{"compound": "gas-phase dissociation AlH2(NHtBu)⁻ → AlH(NHtBu)⁻ + H", "method": "ωB97M-V//ωB97X-D3(BJ)", "remark": "not checked against measurements; the ion is at best metastable", "E_diss at 0 K [eV]": 2.40}
{"compound": "fragmentation pathway [GeH(OH)2]⁺ → Ge(OH)2 + [H]⁺ (gas phase)", "method": "ωB97M-V//ωB97X-D3(BJ)", "remark": "not checked against measurements", "E_diss at 0 K [eV]": 7.01}
{"compound": "fragmentation pathway [AlCl2]⁺ → AlCl + [Cl]⁺ (gas phase)", "method": "ωB97M-V//ωB97X-D3(BJ)", "remark": "not checked against measurements", "E_diss at 0 K [eV]": 8.09}
{"compound": "the gas-phase dissociation As(OH)2⁺ → As(OH) + OH⁺", "method": "ωB97M-V//ωB97X-D3(BJ)", "remark": "not checked against measurements", "E_diss at 0 K [eV]": 9.06}
{"compound": "the gas-phase dissociation NiHCl⁻ → NiH + Cl⁻", "method": "ωB97M-V//ωB97X-D3(BJ)", "remark": "not checked against measurements", "E_diss at 0 K [eV]": 2.32}
{"compound": "gas-phase dissociation TeCl(NEtMe)⁺ → Te(NEtMe) + Cl⁺", "method": "ωB97M-V//ωB97X-D3(BJ)", "remark": "not checked against measurements; the ion is at best metastable", "E_diss at 0 K [eV]": 7.97}
{"compound": "gas-phase dissociation Zr(OtBu)3⁺ → Zr(OtBu)2 + OtBu⁺ (rearranged)", "method": "ωB97M-V//ωB97X-D3(BJ)", "remark": "not checked against measurements; spin-contaminated", "E_diss at 0 K [eV]": 5.51}
{"compound": "gas-phase dissociation SiCl2(OtBu)⁺ → SiCl2 + OtBu⁺ (rearranged)", "method": "ωB97M-V//ωB97X-D3(BJ)", "remark": "not checked against measurements", "E_diss at 0 K [eV]": 1.96}
{"compound": "unimolecular dissociation pathway Te(SiH3)2⁻ → SiH3⁻ + Te(SiH3) in vacuum", "method": "ωB97M-V//ωB97X-D3(BJ)", "remark": "not checked against measurements", "E_diss at 0 K [eV]": 1.48}
{"compound": "gas-phase dissociation ZnCpEt⁺ (rearranged) → ZnEt⁺ + Cp", "method": "ωB97M-V//ωB97X-D3(BJ)", "remark": "not checked against measurements", "E_diss at 0 K [eV]": 1.90}
{"compound": "fragmentation pathway [SnF2Br]⁺ → SnF2 + [Br]⁺ (gas phase)", "method": "ωB97M-V//ωB97X-D3(BJ)", "remark": "not checked against measurements", "E_diss at 0 K [eV]": 3.41}
{"compound": "the gas-phase dissociation SnF4(AsH3)⁺ (in loosely held pieces) → SnF4⁺ + AsH3", "method": "ωB97M-V//ωB97X-D3(BJ)", "remark": "not checked against measurements", "E_diss at 0 K [eV]": 4.70}
{"compound": "gas-phase dissociation CH2=CMeCOOMe⁻ → CH3C(CH2)CO2⁻ + CH3", "system": "parent molecule: methyl methacrylate", "method": "ωB97M-V//ωB97X-D3(BJ)", "remark": "not checked against measurements; the ion is at best metastable", "E_diss at 0 K [eV]": 0.21}
{"compound": "dissociation of gas-phase MoO(OH)2⁺ into Mo(OH)2⁺ and O", "method": "ωB97M-V//ωB97X-D3(BJ)", "remark": "not checked against measurements", "E_diss at 0 K [eV]": 5.69}
{"compound": "SH elimination from gaseous AsCl2(SH)⁺ yielding AsCl2⁺", "method": "ωB97M-V//ωB97X-D3(BJ)", "remark": "not checked against measurements", "E_diss at 0 K [eV]": 1.36}
{"compound": "the gas-phase dissociation SiCl(NCO)⁺ → Si(NCO)⁺ + Cl", "method": "ωB97M-V//ωB97X-D3(BJ)", "remark": "not checked against measurements", "E_diss at 0 K [eV]": 1.89}
{"compound": "the gas-phase dissociation V(CF3)Cl3⁻ → VCl3 + CF3⁻", "method": "ωB97M-V//ωB97X-D3(BJ)", "remark": "not checked against measurements", "E_diss at 0 K [eV]": 3.97}
{"compound": "Cl⁻ formation from gas-phase ZnCl2(NH3)⁻ by neutral loss of ZnCl(NH3)", "method": "ωB97M-V//ωB97X-D3(BJ)", "remark": "not checked against measurements", "E_diss at 0 K [eV]": 1.53}
{"compound": "gas-phase dissociation PMe2(NEt2)⁺ → PMe2⁺ + NEt2", "method": "ωB97M-V//ωB97X-D3(BJ)", "remark": "not checked against measurements", "E_diss at 0 K [eV]": 3.68}
{"compound": "the gas-phase dissociation TaCl4I⁻ → TaCl4⁻ + I", "method": "ωB97M-V//ωB97X-D3(BJ)", "remark": "not checked against measurements; includes a large, rough spin-orbit shift; a ground state's spin is unsure", "E_diss at 0 K [eV]": 2.93}
{"compound": "gas-phase dissociation Mg(OH)(OtBu)⁻ → Mg(OtBu) + OH⁻", "method": "ωB97M-V//ωB97X-D3(BJ)", "remark": "not checked against measurements", "E_diss at 0 K [eV]": 3.27}
{"compound": "gas-phase dissociation Al(tBu)3⁻ → Al(tBu)2 + tBu⁻", "method": "ωB97M-V//ωB97X-D3(BJ)", "remark": "not checked against measurements", "E_diss at 0 K [eV]": 3.29}
{"compound": "gas-phase dissociation Ta(NtBu)(NMe2)⁻ → Ta(NtBu) + NMe2⁻", "method": "ωB97M-V//ωB97X-D3(BJ)", "remark": "not checked against measurements", "E_diss at 0 K [eV]": 3.86}
{"compound": "dissociation of gas-phase CS⁺ into C⁺ and S", "method": "ωB97M-V//ωB97X-D3(BJ)", "remark": "not checked against measurements", "E_diss at 0 K [eV]": 7.19}